- Zr3Mo2Co2Si2 [R-3m, #166]: r2SCAN (remark: the magnetic order is undecided) magnetic moment 0.00 μB/atom
- beta-indium(III) selenide: r²SCAN+rVV10 formation energy -0.66 eV/atom [measured: In2Se3 (hexagonal): formation enthalpy -326.4 kJ/mol (298 K)]
- CaMnSiO5 [C2/c, #15]: r²SCAN+U volume 10.9 Å³/atom
- MnCuZnP2 [Pm, #6]: r²SCAN+rVV10 density 5.27 g/cm³, energy above competing phases 70 meV/atom, cohesive energy 3.56 eV/atom, states at Fermi level 0.24 per eV per atom